{"formula": "thermal-mode ALD Ru on Ru(10-11) (precursor: Ru(tmm)(CO)3, tmm = trimethylenemethane, co-reactant: HCOOH)", "case": "doses: 10 Pa for 2 s then 100 Pa for 10 s, with 5 s purges, tmm: trimethylenemethane", "xc": "a mean-field microkinetic model on r2SCAN+rVV10//rev-vdW-DF2 (worse than guessing on published processes)", "remark": "this model missed its lab check; the model has no sink for the precursor's carbon, so any that stays limits growth; no sign that the precursor is stable", "upper temperature limit of the ALD window (scanned from 50 to 400 °C) [°C]": 400}